DFT results

Task: estimate the r²SCAN result for BiILa4O4 (Cmmm, orthorhombic) (temperature: 300).
Answer: largest eigenvalue of κ_lat (r2SCAN, phonon BTE, T = 300 K) 5.32 W/m-K, average LTC at 300 K excluding isotope scattering, from r2SCAN Boltzmann transport calculations 4.17 W/m-K, four-phonon scattering fraction for heat-carrying modes at 300 K from the Boltzmann transport equation with r2SCAN 12.0 %, phonon mean free path at which the normalized cumulative κ_L reaches 0.5 (BTE with r2SCAN, T = 300 K) 20.5 nm, r2SCAN phonon thermal conductivity in the a direction at 300 K from Boltzmann transport theory 5.32 W/m-K and lattice thermal conductivity along the b axis at 300 K (BTE, r2SCAN) 2.40 W/m-K

Task: estimate the r²SCAN result for Mn3SbTe2 (Cm, monoclinic) (wavelength: 633, thickness: 10).
Answer: minimum ħω_p over polarizations 0.14 eV, median-to-maximum ratio of the plasma frequencies along the three principal axes 0.54, 633 nm reflectivity 28 %, −ε_1/ε_2 at 633 nm 0.00, CIE 1976 lightness (L*) 60 and a* 2

Q: What does r²SCAN+U give for Ba4Br6Fe4Hf2O16PbSr4 (Pmna, orthorhombic)?
A: The average volume per atom is 18.5 Å³ per atom.

Task: estimate the r²SCAN result for the (21-30) surface of HfTa3N4 (P-6m2).
Answer: E_surf 2.79 J/m^2

Task: estimate the AMSET (on HSE06's bands) result for Rh2Sn3S3 (R-3) (wavelength: 980, thickness: 1500, diameter: 20, bias: 2, gap: HSE06, bands: hse06).
Answer: μ_n (photodiode) 36.5 cm² V⁻¹ s⁻¹ and hole mobility in the photodiode 357.2 cm² V⁻¹ s⁻¹

Task: estimate the r²SCAN result for the tantalum tungsten selenide Ta3WSe2 (P4mm, tetragonal).
Answer: average volume per atom 19.2 Å³ per atom

Task: estimate the HSEsol result for MoS3Se3SnTa2 (P6_3, hexagonal).
Answer: average volume per atom 21.4 Å³ per atom

Task: estimate the r²SCAN result for CaLaN4NbZn (I-4, tetragonal).
Answer: bulk modulus K 109 GPa

Q: What does r²SCAN give for the (001) face of hafnium molybdenum carbide Hf2Mo2C3 (C2/m, monoclinic)?
A: The E_surf is 2.38 J/m^2.

Task: estimate the HSE06 result for intermetallic Ba2Pb (C2/m, monoclinic).
Answer: average volume per atom 43.8 Å³ per atom

Q: What does Boltzmann equation in PET-MAD, on a structure that the potential relaxed and DFT didn't give for the mercury hafnium vanadium oxide HgHfV2O8 (P2_1/c, monoclinic) (temperature: 300)?
A: The relative weight of the Wigner coherence term in κ_lat at 300 K (BTE with an ML interatomic potential) is 31.45 %, the MLIP-BTE ratio of four-phonon to total scattering for heat-conducting modes at T = 300 K is 3.5 %, the κ-weighted median phonon MFP (MLIP, BTE, 300 K) is 14.1 nm, the κ_L along a at 300 K (MLIP, BTE) is 2.12 W/m-K, the κ_L along b at 300 K (BTE, MLIP) is 2.22 W/m-K and the c-axis lattice thermal conductivity at 300 K from the Boltzmann transport equation with a machine-learned potential is 2.32 W/m-K.

Q: What does isotropic Eliashberg theory in r²SCAN give for B6C6CaLi3 (P-31m, trigonal)?
A: The superconducting transition temperature from isotropic Eliashberg theory is 30.3 K.

Task: estimate the r²SCAN result for CsCu3S3 (Pm-3n).
Answer: formation energy per atom -0.61 eV/atom

Task: estimate the r²SCAN with spin-orbit coupling, by independent particles and with the shift to HSE06's gap, where absorption reaches 1 per μm result for the bismuth titanium oxide Bi12TiO20 (I23, cubic) (gap: HSE06, wavelength: 589, thickness: 500) (remark: by direct transitions alone, 0.28 eV above the indirect gap).
Answer: optical absorption edge (taken at α = 1 μm⁻¹, SOC included) 3.52 eV

Task: estimate the r²SCAN+rVV10 result for the zinc tin selenide ZnSnSe3 (C222_1, orthorhombic).
Answer: bulk modulus K 34 GPa

Task: estimate the PBEsol result for CCr2PrSi2 (P4/mmm, tetragonal).
Answer: bulk modulus K 171 GPa

Task: estimate the Ziman's formula (on r²SCAN's electron-phonon coupling, with PBEsol's spin-orbit correction) result for the lutetium scandium antimonide LuScSb2 (R-3m, rhombohedral) (spin-orbit: if heavy).
Answer: (1/ρ)(dρ/dT) of the phonon-limited resistivity at 300 K in r2SCAN with any SOC correction 0.363 % per K

Task: estimate the r²SCAN+rVV10 result for InPSi2 (Pmn2_1, orthorhombic).
Answer: bulk modulus K 81 GPa

Task: estimate the r²SCAN result for Fe6GeSe4Te4 (C222, orthorhombic).
Answer: crystal density 5.29 g/cm3, energy above the lowest-energy combination of other phases 16 meV per atom and energy of cohesion 3.65 eV/atom

Task: estimate the HSE06 result for As4Ga4SZn (Cm, monoclinic).
Answer: computed E_g 1.60 eV

Task: estimate the TASK result for RbLiNb2Se4 (P-3m1).
Answer: computed TASK lowest direct band gap minus fundamental band gap 0.33 eV

Task: estimate the r²SCAN, Reuss's bound at 300 K result for HfTaCo4 (F-43m).
Answer: r2SCAN Reuss-averaged bulk modulus at 300 K 194.5 GPa

Task: estimate the r²SCAN result for the (100) face of cobalt sesquioxide (Pbcn, orthorhombic) (non-spin-polarized).
Answer: ionization potential (IP) 5.34 eV

Q: What does PBEsol give for Y5Co2Bi (I4/mcm)?
A: The average volume per atom is 23.9 Å³ per atom.